Computed values

Crystal	Symmetry	Method	Remark	Result
Hf3Ru2Ti	P4/mmm	r²SCAN	-	number of electrons in occupied 5d states per Hf atom 2.9; occupied Hf 5d band centre relative to EF -2.38 eV; number of electrons in occupied 3d states per Ti atom 2.9; occupied Ti 3d band centre relative to EF -1.09 eV; number of electrons in occupied 4d states per Ru atom 7.4; occupied Ru 4d band centre relative to EF -2.74 eV
Ir3WY2	P63/mmc	r²SCAN	-	enthalpy of formation -0.75 eV/atom
K2AgPu3O12	C2/m	r²SCAN	-	enthalpy of formation -2.17 eV/atom
Ba2CeO6Po	R-3	r²SCAN	-	cell volume per atom 17.1 Å³/atom
MgRh4Sr	F-43m	r²SCAN	-	plasma frequency 4.79 eV; vF,rms 3.69 ×10⁵ m/s; λ × ρ0 9.18 ×10⁻¹⁶ Ω m²
C14H12CuN2O8S2	P-1	r2SCAN+rVV10	-	elastic constant C44 8.2 GPa; elastic constant C55 13.5 GPa; elastic constant C66 13.7 GPa; elastic constant C14 -2.8 GPa; elastic constant C15 -6.2 GPa; elastic constant C16 3.7 GPa
MoSSe2TeW	P3m1	r2SCAN+rVV10	-	reflectivity for light of wavelength 450 nm 45 %; reflectivity for light of wavelength 550 nm 43 %; reflectivity for light of wavelength 633 nm 41 %; reflectivity for light of wavelength 650 nm 40 %
Ge2La2Ni	C2/m	r²SCAN	-	theoretical bandgap energy 0.00 eV
Ag2AlSn	P4/mmm	r²SCAN	-	number of electrons in occupied 4d states per Ag atom 9.8; occupied Ag 4d band centre relative to EF -5.52 eV; number of electrons in occupied 3p states per Al atom 2.5; occupied Al 3p band centre relative to EF -3.97 eV; number of electrons in occupied 5s states per Sn atom 1.6; occupied Sn 5s band centre relative to EF -7.07 eV
In8La2Ni	P4/mmm	r²SCAN	metallic, and in good metals electrons carry most of the heat	B/G ratio 1.99; P-wave velocity VP 3.67 km/s; S-wave velocity VS 2.01 km/s; average elastic wave velocity vm 2.24 km/s; T_Debye 229 K; theoretical minimum κL 0.50 W/mK
Ca2MnPd3Sb4	P-4m2	r²SCAN	-	site-resolved magnetic moment (Mn) 4.05 Bohr magnetons
Ca4NSbTe	Cmcm	r2SCAN+rVV10	-	theoretical bandgap energy 0.97 eV